First-principles data

Crystal & Space group & Functional & Formation energy [eV/atom] \\
\hline
monoclinic BiAsSe$_{4}$ & No. 8 & DFT-PBE & 0.01 \\